First-principles data

bare a-InGaZnO4, Ti atom (bonded to 4 Cl, and to 2 O of the surface) of intact adsorbed TiCl4, adsorption density 0.86 nm⁻² by PBEsol ΔSCF on r2SCAN+rVV10 geometries (remark: not checked against measurements; one small patch, and a learned potential made the glass; less sure, as electrons probably drifted into a level that the hole pulls down; less sure for a transition metal in a compound) => Ti 2p3/2 core-level shift with respect to Ti bound to 4 Cl atoms in gaseous TiCl4 -1.00 eV
second intermediate in the aqueous cleavage of the Si-Si bond of Si(OSiH3)2(SiH3)-SiH3 (a cluster model of silicon under its native oxide) by OH⁻, 3 further explicit waters, etchant at 1 mol/L, associative path; at this point: with the bond broken and a new group on the center by ωB97M-V/SMD//B3LYP-D4 => IAO partial charge of the central Si 1.52 e, charge of the departing Si atom in the intrinsic atomic orbital basis -0.31 e
gaseous SiH2ClF by ωB97X-D3(BJ) => permanent dipole moment 1.38 D
rutile SnO2 (space group P42/mnm), F on O's site next to Ga on Sn's site, charge 0 by r2SCAN => average Bader charge of 2 O atoms 3.2 Å from the defect center -1.29 e, average Bader charge of 2 O atoms 3.9 Å from the defect center -1.29 e, Bader partial charge q on one tin atom lying 4.0 Å from the defect center 2.58 e
β-Ga2O3 (space group C2/m), Hg on Ga's site, on the Ga site with 6 O neighbours at a mean 2.00 Å, net spin 2 μB at charge +1 and 1 μB at charge 0 by HSE06 => (+1/0) charge transition level above the VBM 1.13 eV, (+1/0) charge transition level below the CBM 3.08 eV
substitutional fluorine impurity (F_O) in amorphous In2O3, mean over sites, EF = E_CBM, vs. ½F2 and ½O2 by DD-PBE0 (remark: a learned potential made the glass; not checked against measurements; some sites trap no further electrons) => formation energy at charge +1 -1.28 eV
otherwise clean Si(001)-2×1, with one C atom in the nearest like top site that isn't bonded to the site, reaction SiH2* → SiH* + H* (decomposition of an adsorbed fragment; the group's H moves to a surface Si atom that is bonded to its site) bridging neighbouring atoms of two dimers in one row (Si and Si), 2.36 nm² cell by HSE06-D3(BJ)//r2SCAN+rVV10 (remark: r2SCAN+rVV10 missed its lab check on barriers; a state with two lone dangling bonds may have a lower, spin-polarized form) => Ea 0.99 eV, reverse barrier 0.89 eV
alpha-quartz O2Si, H_i–Sn_Si center, charge -1, C1 symmetry, local vibrational mode: the highest of 2, mainly a stretch of O-H by r2SCAN => mode kinetic energy fraction on the defect H 0.93, squared amplitude of the normalised mass-weighted eigenvector on one O atom at a distance of 0.99 Å from the defect H 0.07, angle between the c axis and the displacement of the defect H atom 90 degrees
gaseous ZnEt(NH2), name: amido(ethyl)zinc by binary-encounter-Bethe (BEB) theory on Hartree-Fock orbitals with an ωB97M-V threshold (remark: not checked against measurements) => peak electron-impact TICS 11.2 Å², electron energy at which the ionization cross section peaks 78 eV
the gas-phase dissociation InMe(OEt) → InMe + OEt by PBE0-D3(BJ)//ωB97X-D3(BJ) (remark: not checked against measurements; a structure keeps a stray imaginary mode) => bond strength (BDE, 0 K) 1.74 eV
Ba-substituted polar orthorhombic Hf0.25Zr0.75O2 with Ba on 6.25% of cation sites and 3.12% of the O sites vacant to compensate it, mechanically free, single Zr23Hf7Ba2O62 SQS, monodomain, long axis as 1, polarization as 3, sign of P taken from the fluorite reference by LDA (remark: not checked against measurements) => e33 -1.86 C/m², e31 -1.16 C/m², e32 -2.01 C/m², e15 -0.21 C/m², e24 0.54 C/m²
gas-phase dissociative ionization e⁻ + SiHMe2Cl → SiMe2Cl + H⁺ + 2 e⁻ by B2GP-PLYP-D3(BJ)//ωB97X-D3(BJ) (remark: not checked against measurements) => thermochemical reaction threshold ΔE(0 K) 17.45 eV
diamond cubic Si (space group Fd-3m), Cu_i–B_Si center, charge 0, atom: Cu with 1 B at 2.10 Å and 9 Si at 2.47 to 2.90 Å, part of the defect by HSE06 ΔSCF on r2SCAN geometries (remark: such values missed their lab check, which had only other elements; one k-point can split like atoms by about 0.3 eV) => Cu 2p core-level binding energy shift relative to interstitial Cu in charge state +1 -0.36 eV
hydroxylated α-Al2O3(0001) surface with 15.3 bridging OH groups per nm², C atom (in C6H6N; bonded to N and 2 C) of the adsorbed product of the step OH* + aniline → NHPh* + H2O, adsorption density 0.73 nm⁻² by PBEsol ΔSCF on r2SCAN+rVV10 geometries (remark: not checked against measurements; the product may have lower forms) => C 1s binding energy shift vs. C bound to N and 2 C in gaseous aniline -1.76 eV
solid Hf(C11H19O4)2(OtBu)2 (C11H19O4 has SMILES CC(C)(C)OC(=O)C=C([O-])OC(C)(C)C), hypothetical molecular crystal built by substitution in the Zr analogue's structure, P-1, 4 f.u. in the primitive cell, crystallographic disorder replaced by an ordered arrangement by r2SCAN-D4//rev-vdW-DF2 (remark: the same calculation in rev-vdW-DF2 missed its lab check on differences between like compounds) => electronic energy change on sublimation (no vibrational terms) 136.5 kJ/mol, enthalpy of sublimation at 298 K, estimated as the static sublimation energy minus 2RT 131.5 kJ/mol, D4 dispersion contribution to the static sublimation energy 100.2 kJ/mol
wurtzite OZn, Sb_Zn, global-minimum configuration found for each charge state by DD-r2SCAN (remark: not checked against measurements) => min eig(Pij), elastic dipole tensor, q = +1, EF − E_VBM = 0 (positive for expansion) 6.8 eV, intermediate principal value of the elastic dipole tensor (positive = expansive) for charge state +1, Fermi level at the VBM 12.5 eV, elastic dipole tensor, max. principal value (q = +1, EF at VBM, > 0 for expansion) 12.7 eV
NbP (space group I41md), free-standing (112) slab, 1.09 nm thick,, asymmetric slab of 10 atomic layers, Nb-terminated top surface, T = 300 K, transport along [1-10] by RPBE on rescaled r2SCAN geometries (remark: not checked against measurements; functionals differ widely on its moments) => ballistic electrical conductance per unit transverse length 3.54 G₀/nm, ballistic Landauer conductance per cross-sectional area G/A 0.249 ×10¹⁵ S/m², area-normalized ballistic conductance relative to bulk 3.64, electrical conductivity normalized to the bulk value for the same constant relaxation time 1.77
short-circuited Mo(110)/wurtzite Al0.75Sc0.25N(0001)/Mo(110) capacitor, 8 cation planes thick, ordered alloy with zigzag chains of the rarer cation, bcc Mo strained to fit the film, abrupt single-domain model, planes counted from the interface that the polarization points away from by r2SCAN+rVV10 (remark: not checked against measurements; the electrode is strained by up to 6.3%) => layer-resolved out-of-plane cation–anion polar shift (cation layer 1) 0.58 Å, layer-resolved out-of-plane cation–anion polar shift (cation layer 2) 0.57 Å, layer-resolved out-of-plane cation–anion polar shift (cation layer 3) 0.57 Å, layer-resolved out-of-plane cation–anion polar shift (cation layer 4) 0.57 Å, layer-resolved out-of-plane cation–anion polar shift (cation layer 5) 0.56 Å, layer-resolved out-of-plane cation–anion polar shift (cation layer 6) 0.57 Å
reaction Sc(CH3NCH2)(N(CH3)2)2* → Sc(N(CH3)2)2* + CH3NCH2* on Al/Sc-terminated Al3Sc(111) by r2SCAN+rVV10//rev-vdW-DF2 (remark: the same calculation in rev-vdW-DF2 missed its lab check) => intrinsic activation energy of the surface step, from the adsorbed reactant 0.44 eV
reaction Mo(N(CH3)2)4(NH3)* → Mo(HN(CH3)2)(N(CH3)2)3(NH2)* on Mo/N-terminated β-Mo2N(001) by rev-vdW-DF2 (remark: this method missed its lab check; only an estimate, as no saddle converged) => intrinsic activation energy of the surface step, from the adsorbed reactant 0.19 eV
a Si dangling bond (backed by two O and one Si) with P in place of the Si near the interface of SiO2 on Si(110), 1.4 Å into the amorphous SiO2 from interface 1 by HISS (remark: one site in one model; one charge is only metastable; the same calculation in HSE06 missed its lab check) => thermodynamic charge-state transition energy (+1/0) from the top of the silicon valence band -0.18 eV
Cl_O in amorphous In-Ga-Zn-O (In:Ga:Zn = 1:3:6), original local environment of the O site: 1 Ga at 1.85 Å, 2 Zn at 1.96 and 2.05 Å, 1 In at 2.63 Å by DD-PBE0 (remark: a learned potential made the glass; not checked against measurements; one site in one model) => (+1/-1) charge transition level below the CBM -0.26 eV
bilayer of WSSe (S-W-Se from the bottom) in AbA CbC stacking, stacking listed bottom to top, anions in uppercase by optB86b-vdW (remark: not checked against measurements; sensitive to the choice of valence shells) => total energy relative to the AbA BaB configuration 21.18 meV per unit cell, interlayer gap Δz between the interfacial atomic planes 3.226 Å
Ba-substituted polar orthorhombic Hf0.5Zr0.5O2 with Ba on 9.38% of cation sites and 4.69% of the O sites vacant to compensate it, relaxed lattice parameters and positions (zero stress), one Zr15Hf14Ba3O61 SQS, no configurational averaging by PBEsol (remark: not checked against measurements; a more distorted form of the stress-free polar phase is lower) => ⟨ε∞⟩ 5.21
amorphous indium gallium zinc oxide with an atomic ratio of In:Ga:Zn = 2:1:1, Zn atom (bonded to 4 O; 3.77 Å from the defect) at an O vacancy holding one H (charge +1; as H on metal; the missing O was bonded to 2 In and 1 Ga; nearest metals In at 2.1 Å, In at 2.4 Å, Zn at 2.6 Å, Ga at 2.7 Å and Zn at 3.1 Å) by r2SCAN (remark: such values missed their lab check; a learned potential made the glass) => ⁶⁷Zn quadrupole coupling constant (C_Q) -21.9 MHz, electric field gradient asymmetry parameter 0.78
fluorine-doped silicate glass (SiOF) with 7 at% F (Si36F8O68 supercell), one He atom, at the bottleneck of one simulation cell, within a ring of 12 Si and 12 O, centered 2.53 Å from the nearest atom of the unperturbed glass, shortest contact He···O 2.60 Å by transition-state theory on r2SCAN+rVV10 (remark: not checked against measurements; the glass is a bond-switching model; uncertain by an order of magnitude or more; a real film may be far more permeable) => log10(P in mol/m/s/Pa) for the given cell, dilute-gas regime, 25 °C -13.2, log10(P in mol/m/s/Pa) for the given cell, dilute-gas regime, 200 °C -12.9, log10(P in mol/m/s/Pa) for the given cell, dilute-gas regime, 400 °C -12.7, log10(P in mol/m/s/Pa) for the given cell, dilute-gas regime, 900 °C -12.5
the gas-phase dissociation GaH2(NH3)⁺ → GaH2⁺ + NH3 by ωB97M-V//ωB97X-D3(BJ) (remark: not checked against measurements) => ΔE of dissociation at 0 K 2.07 eV
CoSi2(111) without adsorbates, its outer trilayer consisting of one Co plane between two Si planes, C atom (bonded to 3 H and Pt; 6.3 Å above the adsorbate-free surface's top heavy atom) of intact adsorbed Pt(MeCp)Me3, adsorption density 0.91 nm⁻² by PBEsol ΔSCF on r2SCAN+rVV10 geometries (remark: not checked against measurements; a charge-transfer final state, so the main line may lie higher) => ΔEB(C 1s) relative to C bound to 3 H and Pt in Pt(MeCp)Me3 vapor, vacuum-referenced by adding the adsorbate-free surface's work function 0.03 eV
Si2W (space group I4/mmm), O substituting for W in an off-center position by LAK + defect scattering theory (remark: not checked against measurements; only the initial slope, as a whole at.% may add far less) => Tr(Δρ0)/(3c) (c → 0) 67.9 μΩ cm per at.%
the reaction Ir(cod)* → Ir(cyclo[CCH2CH2CHCHCH2CH2CH])* + H* on Ir(111), cod: 1,5-cyclooctadiene by rev-vdW-DF2 => transition-state C–H bond length for the bond being broken 1.44 Å, modulus of the imaginary harmonic frequency of the transition structure on a rigid slab 554 1/cm, Bader charge on the adsorbate in the transition state (net) 0.11 e, zero-point energy correction to the forward activation energy -0.18 eV
silver at the Σ5 (310)[001] symmetric tilt grain boundary in fcc copper, 1 solute atom per 0.81 nm² by PBEsol (remark: only its sign in r2SCAN was checked against measurements) => solute-induced change in the work of separation per solute atom in the Rice-Wang model, solute staying where cleavage leaves it (negative = embrittling) 0.13 eV
bare Mo(110), reaction MoOCl4 → MoCl4* + O* at a full inhibitor layer of butanal (bound by butanal → C4H7O* + ½ H2; 5.9 per nm²), 1.54 nm² cell by r2SCAN+rVV10 (remark: an unconfirmed saddle; its electronic state is in doubt) => shorter reacting Mo-O distance at the transition state 1.79 Å, longer of the two reacting Mo-O distances at the TS 2.59 Å